{"formula": "Mg3HgSe4", "sg": "Pmm2", "xc": "r2SCAN meta-GGA", "calculated band gap [eV]": 1.75}